DFT results

With GGA-PBEsol, we obtain for monoclinic Tl3SeCl (space group C2/m) (remark: doubtful: it includes the strain energy of another functional's geometry) a ΔE_f of -0.50 eV per atom.
Calculations on Mg2Cd4SeSTe4 (space group Cm) with GGA-PBEsol yield an orientationally averaged effective hole mass (harmonic average) of 0.214 m_0, a Hill-averaged shear modulus G_H of 14.33 GPa, a VRH Young's modulus of 38.64 GPa, a frequency of the highest optical mode at Γ in the computed cell of 266.5 cm-1, a formation energy referenced to the P3m1 phases of MgCd2STe2 and MgCd2SeTe2 of -0.794 meV/atom and a VRH Poisson's ratio of 0.348.
With r2SCAN0, we obtain for CdHg3ZnSe5 (space group Imm2) (at 2 GPa) a calculated band gap of 1.41 eV.
With DFT-LDA, we obtain for rhombohedral PbSi3Ge4 (space group R3m) (remark: doubtful: it includes the strain energy of another functional's geometry) a ΔE_f of 0.15 eV per atom.
Calculations on tetragonal SrLiZn (space group P4/nmm) (constrained to the SrMgZn lattice) with GGA-PBEsol yield a lowest zone-center optical phonon frequency (negative if imaginary) of 64.42 cm-1.
Calculations on tetragonal ordered CsBa0.25Sr0.75Bi (space group I-42m) (+0.8% (001) biaxial strain) with HSE06 hybrid DFT yield a calculated band gap of 1.14 eV.
Calculations on GeC (space group P-6m2) with HSE06 hybrid DFT yield a calculated band gap of 0.00 eV.
With GGA-PBEsol, we obtain for ScPtRhIn (space group F-43m) a volume of 16.6 Å³/atom.
With PET-OMAD-S (machine-learned potential), we obtain for monoclinic PtSi3C3Sn (space group Pm) a volume of 13.5 Å³/atom.
With r2SCAN meta-GGA, we obtain for Ta3VRh4 (space group I4/mmm) a lowest zone-center optical phonon frequency (negative if imaginary) of 74.87 cm-1.
With HSE06 hybrid DFT, we obtain for tetragonal HfPt2Si2 (space group I4/mmm) (remark: without LO-TO splitting) an ω_max(Γ) of 559 cm-1.
With PET-MAD-S 1.6 (machine-learned potential), we obtain for Na5H3F2 (space group C2/m) a volume of 12.8 Å³/atom.
With r2SCAN+D3(BJ), we obtain for monoclinic ordered Zn1.5Cd0.5OS (space group C2) an orientationally averaged effective hole mass (harmonic average) of 0.504 m_0 and a formation energy referenced to the I-42d phases of Cd2OS and Zn2OS of 3.949 meV/atom.
With PET-OMAD-S (machine-learned potential), we obtain for rhombohedral AuAg2Sn2Sb (space group R-3m) (remark: without LO-TO splitting) an ω_max(Γ) of 161 cm-1.
With GGA-PBEsol, we obtain for orthorhombic Cr2Fe (space group Cmcm) (remark: without LO-TO splitting) an ω_max(Γ) of 327 cm-1.
Calculations on tetragonal IrPt4Al5 (space group P4/m) with GGA-PBEsol yield a bulk modulus B of 207 GPa.